Simulation summary

cubic diamond (carbon), Feᵢ, net charge: -1, unpaired electrons: 1; DFT-r2SCAN (remark: rough, as its spin state depends on the k-points); distance from Fe to C (the 5th to 6th nearest C) 1.83 Å; stretching force constant between Fe and C (the 5th to 6th nearest C) 22.0 eV/Å²; distance from Fe to C (the 7th nearest C) 1.84 Å; stretching force constant between Fe and C (the 7th nearest C) 16.7 eV/Å²